Computed values

## CdCl2, two-dimensional crystal
DFT-PBEsol results
ionization potential: 7.90 eV